- orthorhombic GdOs₂CP (Cmcm): DFT (r2SCAN) states at the Fermi level per eV per atom of its element (Gd 5d) 0.22, states at the Fermi level per eV per atom of its element (Gd 4f) 0.046, states at the Fermi level per eV per atom of its element (Os 5d) 0.51, states at the Fermi level per eV per atom of its element (C 2p) 0.099, states at the Fermi level per eV per atom of its element (P 3p) 0.082
- hexagonal YGa₂ (P6/mmm): DFT (r2SCAN) states at the Fermi level per eV per atom of its element (Y 4d) 0.70, states at the Fermi level per eV per atom of its element (Ga 4s) 0.012, states at the Fermi level per eV per atom of its element (Ga 4p) 0.16
- tetragonal Sc₂CrPd₉ (P4/mmm): DFT (r2SCAN) states at the Fermi level per eV per atom of its element (Sc 3d) 0.35, states at the Fermi level per eV per atom of its element (Cr 3d) 1.51, states at the Fermi level per eV per atom of its element (Pd 4d) 0.63
- Pd2AgAs (P4/mmm): DFT (r2SCAN) states at the Fermi level per eV per atom of its element (Pd 4d) 0.27, states at the Fermi level per eV per atom of its element (Ag 4d) 0.042, states at the Fermi level per eV per atom of its element (As 4s) 0.11, states at the Fermi level per eV per atom of its element (As 4p) 0.36
- orthorhombic CaFe₅Si₃ (Cmcm): DFT (r2SCAN) states at the Fermi level per eV per atom of its element (Ca 3d) 0.24, states at the Fermi level per eV per atom of its element (Fe 3d) 0.59, states at the Fermi level per eV per atom of its element (Si 3p) 0.28
- ScSi2 (Cmcm): DFT (r2SCAN) states at the Fermi level per eV per atom of its element (Sc 3d) 0.49, states at the Fermi level per eV per atom of its element (Si 3p) 0.23
- tetragonal Co₂RhIr₉ (P4/mmm): DFT (r2SCAN) states at the Fermi level per eV per atom of its element (Co 3d) 0.87, states at the Fermi level per eV per atom of its element (Rh 4d) 0.88, states at the Fermi level per eV per atom of its element (Ir 5d) 0.84
- cubic PtHg₄ (Im3̄m): DFT (r2SCAN) states at the Fermi level per eV per atom of its element (Pt 5d) 0.090, states at the Fermi level per eV per atom of its element (Hg 5d) 0.003
- tetragonal Ag₅Au₄Zn₄ (I4/m): DFT (r2SCAN) states at the Fermi level per eV per atom of its element (Ag 4d) 0.039, states at the Fermi level per eV per atom of its element (Au 5d) 0.070, states at the Fermi level per eV per atom of its element (Zn 3d) 0.004
- hexagonal Sc₄SnGeC₂ (P6̄m2): DFT (r2SCAN) states at the Fermi level per eV per atom of its element (Sc 3d) 0.25, states at the Fermi level per eV per atom of its element (Sn 5s) 0.032, states at the Fermi level per eV per atom of its element (Sn 5p) 0.26, states at the Fermi level per eV per atom of its element (Ge 4s) 0.018, states at the Fermi level per eV per atom of its element (Ge 4p) 0.33, states at the Fermi level per eV per atom of its element (C 2p) 0.011
- orthorhombic Hf₃Nb₂B₆ (Cmmm): DFT (r2SCAN) states at the Fermi level per eV per atom of its element (Hf 5d) 0.39, states at the Fermi level per eV per atom of its element (Nb 4d) 0.69, states at the Fermi level per eV per atom of its element (B 2p) 0.065
- orthorhombic La₇AsS₅ (Cmcm): r2SCAN+rVV10 states at the Fermi level per eV per atom of its element (La 5d) 0.70, states at the Fermi level per eV per atom of its element (La 4f) 0.13, states at the Fermi level per eV per atom of its element (As 4s) 0.007, states at the Fermi level per eV per atom of its element (As 4p) 0.072, states at the Fermi level per eV per atom of its element (S 3p) 0.048
- triclinic Cu₇ZnAl₄ (P1̄): DFT (r2SCAN) states at the Fermi level per eV per atom of its element (Cu 3d) 0.054, states at the Fermi level per eV per atom of its element (Zn 3d) 0.007, states at the Fermi level per eV per atom of its element (Al 3p) 0.25
- Sm2Zn6Ge3 (P-62m): DFT (r2SCAN) states at the Fermi level per eV per atom of its element (Sm 5d) 0.30, states at the Fermi level per eV per atom of its element (Zn 3d) 0.004, states at the Fermi level per eV per atom of its element (Ge 4s) 0.012, states at the Fermi level per eV per atom of its element (Ge 4p) 0.070
- rhombohedral Sc₄Ru₃Ge (R3̄m): DFT (r2SCAN) states at the Fermi level per eV per atom of its element (Sc 3d) 0.43, states at the Fermi level per eV per atom of its element (Ru 4d) 0.30, states at the Fermi level per eV per atom of its element (Ge 4s) 0.029, states at the Fermi level per eV per atom of its element (Ge 4p) 0.19
- tetragonal KAu₄In₂ (I4/mcm): DFT (r2SCAN) states at the Fermi level per eV per atom of its element (Au 5d) 0.065, states at the Fermi level per eV per atom of its element (In 5s) 0.079, states at the Fermi level per eV per atom of its element (In 5p) 0.47
- tetragonal Co₅Zn₂GaB₂ (P4/mbm): DFT (r2SCAN) states at the Fermi level per eV per atom of its element (Co 3d) 0.60, states at the Fermi level per eV per atom of its element (Zn 3d) 0.014, states at the Fermi level per eV per atom of its element (Ga 4s) 0.010, states at the Fermi level per eV per atom of its element (Ga 4p) 0.16, states at the Fermi level per eV per atom of its element (B 2p) 0.14
- tetragonal Sc₂CrInC (P4/mmm): DFT (r2SCAN) states at the Fermi level per eV per atom of its element (Sc 3d) 0.44, states at the Fermi level per eV per atom of its element (Cr 3d) 0.57, states at the Fermi level per eV per atom of its element (In 5s) 0.029, states at the Fermi level per eV per atom of its element (In 5p) 0.28, states at the Fermi level per eV per atom of its element (C 2p) 0.14
- triclinic Ag₂Br₁₃ (P1̄): r2SCAN+rVV10 states at the Fermi level per eV per atom of its element (Ag 4d) 0.25, states at the Fermi level per eV per atom of its element (Br 4p) 0.33
- rhombohedral Li₈HgAl₂ (R3̄m): DFT (r2SCAN) states at the Fermi level per eV per atom of its element (Hg 5d) 0.008, states at the Fermi level per eV per atom of its element (Al 3p) 0.81
- ErAuSn (P63mc): DFT (r2SCAN) states at the Fermi level per eV per atom of its element (Er 5d) 0.20, states at the Fermi level per eV per atom of its element (Au 5d) 0.035, states at the Fermi level per eV per atom of its element (Sn 5s) 0.004, states at the Fermi level per eV per atom of its element (Sn 5p) 0.069
- BaCa2Au2 (Cmc21): DFT (r2SCAN) states at the Fermi level per eV per atom of its element (Ba 5d) 0.90, states at the Fermi level per eV per atom of its element (Ca 3d) 0.46, states at the Fermi level per eV per atom of its element (Au 5d) 0.031
- Ce2CoGa9Ge2 (P4/nmm): DFT (r2SCAN) states at the Fermi level per eV per atom of its element (Ge 4p) 0.17
- rhombohedral Nb₂V₃Mo₂ (R3̄m): DFT (r2SCAN) states at the Fermi level per eV per atom of its element (Nb 4d) 0.60, states at the Fermi level per eV per atom of its element (V 3d) 1.09, states at the Fermi level per eV per atom of its element (Mo 4d) 0.48
- rhombohedral Ba₂Pd₂Au₁₅ (R3̄m): DFT (r2SCAN) states at the Fermi level per eV per atom of its element (Ba 5d) 0.31, states at the Fermi level per eV per atom of its element (Pd 4d) 0.24, states at the Fermi level per eV per atom of its element (Au 5d) 0.078
- tetragonal Ca₂MgAg₄Al₃ (P4̄m2): DFT (r2SCAN) states at the Fermi level per eV per atom of its element (Ca 3d) 0.52, states at the Fermi level per eV per atom of its element (Ag 4d) 0.063, states at the Fermi level per eV per atom of its element (Al 3p) 0.77
- orthorhombic Pd₈GaAs₂ (Immm): DFT (r2SCAN) states at the Fermi level per eV per atom of its element (Pd 4d) 0.25, states at the Fermi level per eV per atom of its element (Ga 4s) 0.064, states at the Fermi level per eV per atom of its element (Ga 4p) 0.24, states at the Fermi level per eV per atom of its element (As 4s) 0.060, states at the Fermi level per eV per atom of its element (As 4p) 0.41
- hexagonal PaCuSi (P6₃/mmc): DFT (r2SCAN) states at the Fermi level per eV per atom of its element (Pa 6d) 0.22, states at the Fermi level per eV per atom of its element (Pa 5f) 0.92, states at the Fermi level per eV per atom of its element (Cu 3d) 0.046, states at the Fermi level per eV per atom of its element (Si 3p) 0.030
- tetragonal AgGa₅Bi (P4/mmm): DFT (r2SCAN) states at the Fermi level per eV per atom of its element (Ag 4d) 0.070, states at the Fermi level per eV per atom of its element (Ga 4s) 0.12, states at the Fermi level per eV per atom of its element (Ga 4p) 0.24, states at the Fermi level per eV per atom of its element (Bi 6s) 0.038, states at the Fermi level per eV per atom of its element (Bi 6p) 0.41
- TaBSe (R-3m): r2SCAN+rVV10 states at the Fermi level per eV per atom of its element (Ta 5d) 0.32, states at the Fermi level per eV per atom of its element (B 2p) 0.044, states at the Fermi level per eV per atom of its element (Se 4p) 0.10
- tetragonal Zr₂TiZn₅ (I4/mmm): DFT (r2SCAN) states at the Fermi level per eV per atom of its element (Zr 4d) 0.78, states at the Fermi level per eV per atom of its element (Ti 3d) 0.75, states at the Fermi level per eV per atom of its element (Zn 3d) 0.009
- tetragonal Ni₅ZnGa₂ (I4/mmm): DFT (r2SCAN) states at the Fermi level per eV per atom of its element (Ni 3d) 0.62, states at the Fermi level per eV per atom of its element (Zn 3d) 0.009, states at the Fermi level per eV per atom of its element (Ga 4s) 0.039, states at the Fermi level per eV per atom of its element (Ga 4p) 0.23